With DFT-PBEsol, we obtain for a (100) slab of Ti₂TaNi₂Al₅ (P4/mbm, #127) (17.2 Å thick) a density of states within about 0.2 eV of the Fermi level of 0.618 states/eV per atom.
With DFT-PBEsol, we obtain for a (100) slab of Ca₆ZnAl (I4/mmm, #139) (10.5 Å thick) a density of states within about 0.2 eV of the Fermi level of 0.863 states/eV per atom.
Calculations on a (101) slab of MnFe₂F₈ (I-42m, #121) (8.7 Å thick) with DFT-PBEsol (remark: not the ground state) yield a density of states within about 0.2 eV of the Fermi level of 0.658 states/eV per atom, a spin polarisation near the Fermi level of -42.31 % and a largest spin moment on one atom of 3.758 μB.
Calculations on a (101) slab of PdZnIn₄ (P4/mmm, #123) (3.7 Å thick) with DFT-r2SCAN (remark: doubtful) yield a density of states within about 0.2 eV of the Fermi level of 0.416 states/eV per atom.
Calculations on a (110) slab of V₈AlGe₂ (C2/m, #12) (7.9 Å thick) with DFT-PBEsol yield a density of states within about 0.2 eV of the Fermi level of 1.132 states/eV per atom.
Calculations on a slab model of the (100) surface of RhPdAs (slab thickness of about 8 Å, indexed in the ordered cell, Rh atoms nearest the surface replaced with Co) with DFT-r2SCAN yield a density of states within about 0.2 eV of the Fermi level of 0.544 states/eV per atom, a spin polarisation near the Fermi level of -24.49 % and a largest spin moment on one atom of 1.348 μB.
Calculations on TiMoCu (P4/nmm, #129) with r2SCAN+D3(BJ) yield a density of states within about 0.2 eV of the Fermi level of 0.477 states/eV per atom.
Calculations on the (11-20) surface of MgCuS2 (P3m1) (7.6 Å film) with MGGAC yield a density of states within about 0.2 eV of the Fermi level of 0.491 states/eV per atom.
Calculations on a (001) slab of BaNiSn (P2₁3, #198) (3.4 Å thick) with DFT-PBEsol (remark: doubtful) yield a density of states within about 0.2 eV of the Fermi level of 1.148 states/eV per atom.
With vdW-DF3-opt2, we obtain for ZrTaSi (P4/nmm) (remark: doubtful) a density of states within about 0.2 eV of the Fermi level of 0.399 states/eV per atom.
With DFT-HSE06, we obtain for a (11-20) slab of LaZnSi (P6₃/mmc, #194) (8.3 Å thick) a density of states within about 0.2 eV of the Fermi level of 0.514 states/eV per atom.
With DFT-r2SCAN, we obtain for a (100) slab of FeRhCo₂ (I-4m2, #119) (3.6 Å thick) a density of states within about 0.2 eV of the Fermi level of 0.621 states/eV per atom, a spin polarisation near the Fermi level of -53.51 % and a largest spin moment on one atom of 3.358 μB.
With DFT (LDA), we obtain for a slab model of the (001) surface of ReTe₂ (ca. 13 Å thick, outermost tellurium exchanged for selenium) a density of states within about 0.2 eV of the Fermi level of 0.712 states/eV per atom.
Calculations on a (110) slab of W₂Mo (I4/mmm, #139) (11.1 Å thick) with HSE03 yield a density of states within about 0.2 eV of the Fermi level of 0.611 states/eV per atom.
Calculations on a (100) slab of WPtCu (P4/nmm, #129) (5.5 Å thick) with vdW-DF yield a density of states within about 0.2 eV of the Fermi level of 0.613 states/eV per atom.
Calculations on MoCr (Cmmm, #65) with PBEsol+SOC yield a density of states within about 0.2 eV of the Fermi level of 0.767 states/eV per atom.